DFT results

[DFT-r2SCAN] LaCu₂InGe(100) slab (P4/nmm), 6.4 Å film: calculated band gap = 0.0 eV
[DFT-PBEsol] YPt₂GaGe(100) slab (P4/nmm), 6.2 Å film: work function = 4.1 eV
[r²SCAN+rVV10] LaNi₉In₂(100) slab (P4/mbm), 8.2 Å film: work function = 4.5 eV
[HSE12s] LaVN2 (P3121), (10-10) surface, 11.2 Å film: net moment = 0.3 μB per atom